Compound; Symmetry; Functional; Calculated band gap [eV]
nickel oxide Ni₆O₇; P1̄; r2SCAN+U; 0.4
gadolinium tantalum oxide GdTa₃O₉; P2₁/m; DFT-r2SCAN; 3.9